Calculated properties

## trigonal In₂Pd₄Mg₃ (P-3m1, No. 164), Ga at the In position, sublattice concentration 1/8
r²SCAN results
D(E) averaged from about 0.4 eV below to about 0.4 eV above E_F: 0.353 states/eV per atom

## D03 YMg₃ (Fm-3m, No. 225), neutral Y vacancy, 32-atom supercell
HSE03 results
D(E) averaged from about 0.4 eV below to about 0.4 eV above E_F: 0.425 states/eV per atom

## tetragonal Al₂Ru₃Nb (P4/mmm, No. 123), neutral Nb vacancy, 24-atom supercell
PBEsol results
remark: doubtful
D(E) averaged from about 0.4 eV below to about 0.4 eV above E_F: 0.735 states/eV per atom

## W2Rh9Ga (P4/mmm), In substituting for Ga, 1 in 4
PBEsol results
D(E) averaged from about 0.4 eV below to about 0.4 eV above E_F: 0.698 states/eV per atom

## rhombohedral BiSnCa₂O₆ (R3, No. 146), neutral Sn-on-Ca antisite (site 1 of 2), 30-atom supercell
r²SCAN+SOC results
remark: doubtful: the average over energy may be far from the value at the Fermi level itself, and can even change the other way
D(E) averaged from about 0.4 eV below to about 0.4 eV above E_F: 0.084 states/eV per atom

## hexagonal Co₃Ru₃Mo₂ (P-6m2, No. 187)
r²SCAN results
D(E) averaged from about 0.4 eV below to about 0.4 eV above E_F: 0.841 states/eV per atom

## monoclinic Ge₇C₅ (Cm, No. 8), Al at the Ge position (site 5 of 7), sublattice concentration 1/21
HSE06 results
D(E) averaged from about 0.4 eV below to about 0.4 eV above E_F: 0.079 states/eV per atom

## rhombohedral VTi₇CN₇ (R3m, No. 160), As at the N position (site 5 of 7), 14.3% As doping
TM results
D(E) averaged from about 0.4 eV below to about 0.4 eV above E_F: 0.501 states/eV per atom